First-principles data

Calculations on As incorporated on the Si sublattice (As_Si) (6-fold site) in trigonal NbReSi (niobium rhenium silicide) [P31m, No. 157] (1 in 9) with DFT-r2SCAN yield a ΔE_sub of 1.24 eV.

With r2SCAN+SOC, we obtain for Ga incorporated on the Si sublattice (Ga_Si) (next to 2 Si and 2 Sn) in tetragonal ordered Sn0.25Si0.75 [P-4m2, No. 115] (1 in 24) (remark: doubtful: it includes the strain energy of another functional's geometry) a ΔE_sub of 0.10 eV.

With PET-OMat-S (machine-learned potential), we obtain for Cl incorporated on the S sublattice (Cl_S) in tetragonal ordered MgS0.5Se0.5 [I-4m2, No. 119] (1 in 8) a ΔE_sub of 0.51 eV.

Calculations on B incorporated on the Si sublattice (B_Si) in tetragonal Si4C3Ge [I-42m, No. 121] (1 in 16) with DFT-PBE yield a ΔE_sub of 1.45 eV.